With the study of a defect in HSE06 (with r2SCAN's lattice and size correction), we obtain for P vacancy in BeSiP2 [I-42d] a donor ionisation energy E$_{C}$ − E$_{D}$ calculated with HSE06 of 0.76 eV, a defect acceptor ionization energy E$_{A}$ − E$_{V}$ calculated with HSE06 of 1.71 eV and a HSE06-calculated depth of the deepest anion vacancy defect level, measured from the nearer of the VBM and CBM of 0.76 eV.
With a hydrogen-like model (on r2SCAN's band mass), we obtain for the S vacancy in Ac$_{2}$S$_{3}$ [#62] (remark: a hydrogen-like estimate) a donor ionisation energy E$_{C}$ − E$_{D}$ calculated with HSE06 of 0.02 eV and a HSE06-calculated depth of the deepest anion vacancy defect level, measured from the nearer of the VBM and CBM of 0.08 eV.
With the study of a defect in HSE06 (with r2SCAN's lattice and size correction), we obtain for the Te vacancy in Na$_{2}$LiCuTe$_{2}$ [#115] a donor ionisation energy E$_{C}$ − E$_{D}$ calculated with HSE06 of 0.98 eV and a min(E$_{T}$ − E$_{V}$, E$_{C}$ − E$_{T}$) for the deepest defect level in HSE06 of 0.98 eV.
With the study of a defect in HSE06 (with r2SCAN+rVV10's lattice and size correction), we obtain for the S vacancy in Cu$_{2}$CdSiS$_{4}$ [#7] a donor ionisation energy E$_{C}$ − E$_{D}$ calculated with HSE06 of 2.54 eV.
Calculations on Rb on Sr's site in tetragonal SrTiO3 [I4/mcm] with the study of a defect in HSE06 (with r2SCAN's lattice and size correction) yield a donor ionisation energy E$_{C}$ − E$_{D}$ calculated with HSE06 of 2.98 eV, a defect acceptor ionization energy E$_{A}$ − E$_{V}$ calculated with HSE06 of 0.41 eV and a min(E$_{T}$ − E$_{V}$, E$_{C}$ − E$_{T}$) for the deepest defect level in HSE06 of 0.41 eV.
Calculations on a H interstitial in stannite Cu$_{2}$CdSiTe$_{4}$ [#121] with the study of a defect in HSE06 (with r2SCAN+rVV10's lattice and size correction) yield a donor ionisation energy E$_{C}$ − E$_{D}$ calculated with HSE06 of 0.88 eV, a defect acceptor ionization energy E$_{A}$ − E$_{V}$ calculated with HSE06 of 0.49 eV, a min(E$_{T}$ − E$_{V}$, E$_{C}$ − E$_{T}$) for the deepest defect level in HSE06 of 0.49 eV and a formation energy of interstitial H⁺ at the valence band maximum (HSE06, relative to H$_{2}$ gas) of 1.43 eV.
With the study of a defect in HSE06 (with r2SCAN's lattice and size correction), we obtain for the O vacancy in Ti$_{3}$Te$_{2}$O$_{12}$ [#149] a donor ionisation energy E$_{C}$ − E$_{D}$ calculated with HSE06 of 1.57 eV and a HSE06-calculated depth of the deepest anion vacancy defect level, measured from the nearer of the VBM and CBM of 1.57 eV.
With the study of a defect in HSE06 (with r2SCAN's lattice and size correction), we obtain for a H interstitial in AgCu$_{2}$TaSe$_{4}$ [#111] a donor ionisation energy E$_{C}$ − E$_{D}$ calculated with HSE06 of 1.29 eV, a defect acceptor ionization energy E$_{A}$ − E$_{V}$ calculated with HSE06 of 1.11 eV, a min(E$_{T}$ − E$_{V}$, E$_{C}$ − E$_{T}$) for the deepest defect level in HSE06 of 1.11 eV and a formation energy of interstitial H⁺ at the valence band maximum (HSE06, relative to H$_{2}$ gas) of 1.34 eV.
With the study of a defect in HSE06 (with r2SCAN+rVV10's lattice and size correction), we obtain for O vacancy in BiSbO2S [P21/m] a donor ionisation energy E$_{C}$ − E$_{D}$ calculated with HSE06 of 0.54 eV and a HSE06-calculated depth of the deepest anion vacancy defect level, measured from the nearer of the VBM and CBM of 0.54 eV.